Calculated properties

Crystal, Symmetry, System, Functional, Remark, Result
B2AlSb3, I-4m2, -, PET-OMat-S (machine-learned potential), -, volume per atom 22.1 Å³ per atom
In₄TeSeS₂, P3m1, -, PBE+D3(BJ), -, bulk modulus K 28 GPa
Mg₁₀GeBi, C2, (001) plane strained biaxially by +2.4%, MACE-MPA-0 (machine-learned potential), -, volume per atom 23.4 Å³ per atom
MgZnO₂, R3m, "+2.4% biaxial strain in (0001), no Poisson relaxation", DFT-PBEsol, -, ε(0) 8.3
YPtBi, F-43m, +1% uniaxial strain along [111], DFT-PBE, -, calculated bandgap energy 0.00 eV
YNbCoAu, Amm2, at 6 GPa, MACE-MPA-0 (machine-learned potential), -, volume per atom 18.1 Å³ per atom
beta-NaS, P63/mmc, -3% biaxial strain in the (11-20) plane, DFT-PBEsol, -, conduction-band effective mass 0.60 m₀
InGaAl2O6, Cm, -2% uniaxial strain along [100], MACE-MPA-0 (machine-learned potential), -, E_strained − E_unstrained 2.113 meV/atom; stress along the uniaxial loading direction (positive for tension) -2.978 GPa
MgMnTe₂, Cm, uniaxial [001] strain of +0.75%, DFT-PBEsol, -, longest Te bond length in the first coordination shell 2.808 Å; mean ε_trans -0.255 %
InSbNAs, P3m1, on the lattice of InGaNAs, r2SCAN+rVV10, -, N(E) within ~0.2 eV of EF 0.282 states/eV per atom
PdNi₃Ge₂Si₂, Pm, (001) plane strained biaxially by -2%, DFT-PBE, -, volume per atom 13.5 Å³ per atom
Ti₂Si₃C₅, R3m, -, DFT-r2SCAN, -, calculated bandgap energy 1.24 eV
TiSi₄C₅, R3m, -, DFT (LDA), -, conduction-band effective mass 1.07 m₀
CaPbZrTiO6, Pm, +3% biaxial strain in the (010) plane, DFT-PBEsol, -, volume per atom 13.8 Å³ per atom
SnSi5C6, P3m1, at 10 GPa, HSE06@PBE, -, calculated bandgap energy 1.63 eV
Sn₃CO₈, C2, -, RPBE, doubtful: it includes the strain energy of another functional's geometry, enthalpy of formation -1.04 eV per atom